First-principles data

Crystal & Symmetry & Case & Theory & Remark & Result \\
\hline
Ru2Al3 & I4/mmm & aluminum atoms randomly occupying ruthenium lattice sites, concentration 30% on the ruthenium sublattice, 12.0 per 100 sites overall & PBEsol & - & N(E_F) 0.25 states/(eV atom) \\
Si0.5Ge0.5(100)-(2×1) with one H per dimer atom, after Cl substitution of 6.5 H per nm² & - & removal of one surface atom as SiCl(g), simulation cell with a 1.23 nm² cross-section parallel to the surface & rev-vdW-DF2//r²SCAN+rVV10 & not checked against measurements; an upper bound; one random arrangement of the alloy & ΔE_removal at the most favorable site found, with any ligands drawn from the surface 4.82 eV \\